Calculated properties

trigonal Cu2In3 (P-3m1) by r²SCAN+SOC => ΔEf 0.0 eV per atom
monoclinic ordered AlTe0.25S0.75 (Cm) by r²SCAN+D3(BJ)-ATM => ΔEf -0.9 eV per atom
cubic Sr2Rh (Fm-3m) by DFT (r2SCAN) => ΔEf -0.1 eV per atom
tetragonal AuCu4 (I4/m) by WC => ΔEf 0.0 eV per atom
FrCs2I3Br6 (C2/m) by DFT (r2SCAN) => ΔEf -1.3 eV per atom
monoclinic MgZn2Hg3Se4Te2 (Cm) by DFT (r2SCAN) => ΔEf -0.6 eV per atom
orthorhombic Pb3Si2C3 (Fmm2) by r²SCAN+SOC => ΔEf 0.7 eV per atom
orthorhombic Ti2CSi (Pmc2_1) by DFT (r2SCAN) => ΔEf -0.6 eV per atom
tetragonal AgCuAl2Te4 (I-42m) by GAM => ΔEf 0.0 eV per atom
trigonal SrMn2P2 (P-3m1) by DFT (r2SCAN) (remark: doubtful: it relaxed to a cell whose proportions differ from the given one's by over 8%) => ΔEf -0.8 eV per atom
tetragonal LiRbK2OI2 (I4mm) by rSCAN => ΔEf -1.5 eV per atom
orthorhombic WRuCoIr (Pmmm) by r²SCAN+rVV10 (remark: doubtful: it includes the strain energy of another functional's geometry) => ΔEf -0.1 eV per atom
monoclinic Ag3AuTeSe (Cm) by HSE06+D3(BJ) (remark: doubtful: it includes the strain energy of another functional's geometry) => ΔEf 0.0 eV per atom
tetragonal Hf2LiIn (P4/mmm) by DFT (r2SCAN) => ΔEf 0.1 eV per atom
tetragonal Bi3O4Cl (P4/mmm) by DFT-LDA => ΔEf -1.5 eV per atom
cubic LiAgTe (F-43m) by PET-OMAD-S (machine-learned potential) => ΔEf -0.5 eV per atom
AuCu6Ge (P-6m2) by DFT-LDA => ΔEf 0.0 eV per atom
tetragonal Ti2InSb3 (P-4m2) by hybrid DFT (HSE06) (remark: doubtful: it includes the strain energy of another functional's geometry) => ΔEf -0.3 eV per atom
cubic SrAg5 (F-43m) by hybrid DFT (HSE06) => ΔEf -0.1 eV per atom
tetragonal Cu2GaAlS4 (I-4) by MS-B86bl => ΔEf -0.6 eV per atom
orthorhombic Rh5Sn (Cmmm) by PET-OMAD-S (machine-learned potential) => ΔEf -0.2 eV per atom
cubic TiRuIrIn (F-43m) by hybrid DFT (HSE06) (remark: doubtful: it includes the strain energy of another functional's geometry) => ΔEf -0.8 eV per atom
Ca2Al3 (Immm) by BLYP => ΔEf -0.4 eV per atom
tetragonal WAg2Ni (P4/mmm) by hybrid DFT (HSE06) => ΔEf 1.0 eV per atom
In6N2AsPSb2 (Cm) by DFT-LDA (remark: doubtful: it includes the strain energy of another functional's geometry) => ΔEf 0.0 eV per atom
MoNiCu (P-6m2) by DFT (r2SCAN) => ΔEf 0.1 eV per atom
TaRu3 (P63/mmc) by MACE-MPA-0 (machine-learned potential) => ΔEf -0.2 eV per atom
tetragonal Mg2ScAl (P4/mmm) by rVV10 => ΔEf -0.2 eV per atom
cubic LiKHgTe (F-43m) by MS-B86bl => ΔEf -0.6 eV per atom
rhombohedral ordered CdSe0.75Te0.25 (R3m) by hybrid DFT (HSE06) => ΔEf -0.7 eV per atom
tetragonal ZrZn2Si (P4/mmm) by optB88-vdW => ΔEf -0.4 eV per atom
monoclinic HfO2 (P21/c) by BEEF-vdW => ΔEf -3.6 eV per atom; vs measured: formation enthalpy = -3.9547 eV/atom (monoclinic, 298 K)